1. orthorhombic PtAu$_{2}$Hg [Cmm2, #35]: HSE06 V/N 17.7 Å3/atom
2. tetragonal YZn$_{2}$Ge [P4/mmm, #123], under biaxial strain of +2.4% in the (001) plane, other dimensions fixed: r2SCAN wavenumber of the lowest-lying optical phonon at the Brillouin zone centre (negative if imaginary) 32.75 1/cm